Computed values

N12 predicts that In4Au2Pd [R-3m, #166] has a V/N of 22.3 A^3/atom.
PET-OMat-S (machine-learned potential) predicts that SnIrHfLi [F-43m, #216] has a V/N of 16.8 A^3/atom.
DFT-PBEsol gives CuCoIrW [F-43m, #216] a V/N of 13.0 A^3/atom.
DFT-r2SCAN gives Al3PdRh2Hf3 [P-62m, #189] a V/N of 16.9 A^3/atom.
SevenNet-l3i5 (machine-learned potential) gives Ag5Cu [Cmmm, #65] ((001) plane strained biaxially by +1.5%) a V/N of 17.2 A^3/atom.
DFT (LDA) predicts that FeYB [P4/nmm, #129] (remark: doubtful) has a V/N of 15.1 A^3/atom.
DFT-PBEsol predicts that SnAu2Sb2 [R-3m, #166] ((0001) plane strained biaxially by -3%) has a V/N of 23.3 A^3/atom.
HSE06+D3 predicts that C10H12P2O4 [P-1, #2] has a V/N of 10.8 A^3/atom.
PBEsol+SOC predicts that Au4Ge [P4/nbm] has a V/N of 18.0 A^3/atom.
SCAN gives CrCsTe2 [R3m, #160] (at 1 gigapascals) a V/N of 31.6 A^3/atom.
DFT-r2SCAN gives ordered Ba0.5Sr0.5Sc2O4 [P-31m, #162] a V/N of 16.7 A^3/atom.
DFT-HSE06 predicts that Hf4CO [I41md, #109] has a V/N of 15.8 A^3/atom.
r²SCAN+rVV10 gives AsSeBr [P3m1] a V/N of 25.7 A^3/atom.
DFT-r2SCAN predicts that B20 RuGe has a V/N of 14.3 A^3/atom.
PET-OMAD-S (machine-learned potential) predicts that AlIn2P2As [P3m1, #156] ((0001) plane strained biaxially by -1.6%) has a V/N of 24.0 A^3/atom.
DFT-PBEsol gives Mo4AlGeC2 [P-6m2] a V/N of 13.1 A^3/atom.